Computed values

At the DFT-PBE level, LiNaO in F-43m (remark: doubtful: the cell and its end members may not have kept one structure) shows a mixing enthalpy with respect to Fm-3m Li2O and Fm-3m Na2O of 141.0 meV atom⁻¹.
According to DFT-r2SCAN, ordered Na1.5Li0.5O in Pn-3m (remark: doubtful: it includes the strain energy of another functional's geometry) has a mixing enthalpy with respect to Fm-3m Li2O and Fm-3m Na2O of 92.48 meV atom⁻¹.